First-principles data

| formula | space group | theory | remark | enthalpy of mixing ΔH<sub>mix</sub> from the Pm end members TaSbO<sub>5</sub> and VSbO<sub>5</sub> [meV atom⁻¹] |
|---|---|---|---|---|
| TaVSb<sub>2</sub>O<sub>10</sub> | Cm, No. 8 | PET-MAD-S 1.6 (machine-learned potential) | doubtful: the cell and its end members may not have kept one structure | -1.046 |